First-principles data

Formula; Symmetry; System; Functional; Remark; Energy relative to the I4mm order [meV/atom]
InGaAlSb3; P1; P1 order; r2SCAN; doubtful: it includes the strain energy of another functional's geometry; -0.051
SrCo2GeP; Cm; -; N12; doubtful: it includes the strain energy of another functional's geometry; -8.832
VWMoPd; P4mm; P4mm order with 29% unlike pairs; HISS; doubtful: it includes the strain energy of another functional's geometry; -32.79
La2Lu2SiGeO; Cmcm; -; HISS; doubtful: it includes the strain energy of another functional's geometry; 0.508
ordered K0.25Rb0.75LiTe; Amm2; -; r²SCAN+rVV10+SOC; doubtful: it includes the strain energy of another functional's geometry; 0.019
CaPd5AlGa; Cmmm; -; LDA; doubtful: it includes the strain energy of another functional's geometry; 0.474
YScZr6Cu4; Amm2; -; HSE06; doubtful: it includes the strain energy of another functional's geometry; 1.168
Nb3MoAl4; Pmm2; -; SevenNet-0 (machine-learned potential); -; 0.926